Computed values

When a surface O atom (bonded to 2 Al, and to Al of the adsorbate; level with the adsorbate-free surface's top heavy atom; one of 2 alike) beside the adsorbed product of the step O-H* + O-AlEt2* → (O)2AlEt* + C2H6 (earlier: AlEt3 monomer binds at O-H and loses Et as C2H6) on hydroxylated (0001) surface of α-Al2O3 with a bridging OH density of 15.3 nm⁻² (surface coverage 0.73 nm⁻²) is calculated with r²SCAN+rVV10 (remark: the product may have lower forms), the minimum bond distance r_min(O–Al) is 1.78 Å, the d_max(O–Al) is 1.89 Å and the interatomic distance of the O-Al bond (substrate to adsorbate) is 1.73 Å.